Crystal & System & Functional & Remark & Calculated majority-channel Bi s gap-level centroid, E − E$_{VBM}$ [eV] & Calculated bottom of the majority-spin Bi s level in the gap above the valence band edge [eV] & Calculated top of the majority-spin Bi s impurity band in the band gap, measured from the valence band maximum [eV] & Electron filling of the spin-majority Bi s-derived gap level [%] & Fraction of the majority-spin Bi s in-gap state localized on Bi [%] \\
\hline
4H polytype of SiC (P6₃mc) in which bismuth occupies 0.781% of the silicon sites (3.8×10²⁰ dopants per cm³) & neutral dopant in a periodic supercell, quasi-cubic site with 4 C neighbors, undoped r2SCAN lattice parameters, 3m site symmetry, without SOC & LAK on r2SCAN geometries & not checked against measurements; another form is close in energy, and other methods may prefer it & 2.62 & 2.40 & 2.73 & 96 & 31 \\